According to HSE06, C54-TiSi$_2$(111) contact on Si(001) with Co_Ti at the interface (1.12×10¹⁴ per cm²) (remark: an idealized interface; the same calculation in r2SCAN failed its lab check) has an energy change on moving the impurity from the main interface site to a substitutional Ti site in the second atomic plane of C54-TiSi$_2$ of 0.00 eV and a −E$_{seg}$ for a dopant on the Ti site in bulk C54-TiSi$_2$, with E$_{seg}$ = E(main interface site) − E(bulk) of 1.60 eV.

According to HSE06, Sn in place of Ge or Si at the interface of Ge on Si(111) (1.95×10¹⁴ per cm²) has a ΔE vs. main interface site (Si site, Si interior) of 0.07 eV, a relative energy (Si site in the 3rd Si atomic layer vs. main interface site) of 0.06 eV, an energy on the substitutional site in the first atomic layer of Si relative to the main interface site of 0.00 eV and a ΔE vs. main interface site (Ge site, Ge interior) of 0.10 eV.